{"compound": "YInSe3", "space_group": "R3m", "system": "I substituting for Se (next to 1 In), 1 in 21", "method": "rVV10", "energy of substitution [eV]": 0.10}
{"compound": "Mg3IrZn8", "space_group": "P3m1", "system": "Mn substituting for Mg (next to 4 Mg and 12 Zn), 1 in 9", "method": "r²SCAN+rVV10", "energy of substitution [eV]": -0.13}
{"compound": "orthorhombic PbO", "space_group": "P2_12_12_1, no. 19", "method": "r²SCAN", "unit-cell edge length a [angstrom]": 5.276, "b [angstrom]": 5.540, "c lattice constant [angstrom]": 10.84}
{"compound": "Mn2Ga2Si", "space_group": "P-3m1", "method": "PBEsol", "D(E) averaged from about 0.2 eV below to about 0.2 eV above EF [states/eV per atom]": 0.624, "spin polarization near the Fermi level [%]": 31.58, "highest spin moment of any atom [μB]": 1.772}
{"compound": "monoclinic GeAsSe", "space_group": "C2/m, no. 12", "system": "freestanding sheet, 5 ML", "method": "rVV10", "remark": "doubtful: the gap is so narrow that the bands may be crossed or inverted", "calculated smallest valence-to-conduction band gap at the same k-point [eV]": 0.129}
{"compound": "rhombohedral Ir3Pt(11-20) slab", "space_group": "R-3m, no. 166", "system": "8.2 Å thick film", "method": "r²SCAN", "E_surf [J/m^2]": 2.80}
{"compound": "cubic Ba2SrSeO6", "space_group": "Fm-3m, no. 225", "method": "HSE06", "average volume per atom [Å3/atom]": 14.6}
{"compound": "hexagonal Co3Si", "space_group": "P6_3/mmc, no. 194", "system": "Nb incorporated on the Co sublattice, 1 of 18 replaced", "method": "HSE06", "D(E) averaged from about 0.4 eV below to about 0.4 eV above EF [states/eV per atom]": 0.458}
{"compound": "monoclinic Sc8C2O(1 1 0) slab", "space_group": "C2/m, no. 12", "system": "5.6 Å thick film", "method": "LDA", "D(E) averaged from about 0.2 eV below to about 0.2 eV above EF [states/eV per atom]": 1.345}
{"compound": "cubic NaBaHgBi", "space_group": "F-43m, no. 216", "method": "HISS+SOC", "calculated energy band gap [eV]": 0.71}
{"compound": "monoclinic Cd4HgSeTe4(0 1 0) slab", "space_group": "Cm, no. 8", "system": "4.5 Å thick film", "method": "HISS", "calculated smallest valence-to-conduction band gap at the same k-point [eV]": 2.831}
{"compound": "monoclinic Sn5GeSe6(0 1 0) slab", "space_group": "C2/m, no. 12", "system": "6.2 Å thick film", "method": "MACE-MPA-0 (machine-learned potential)", "E_surf [J/m^2]": 0.40}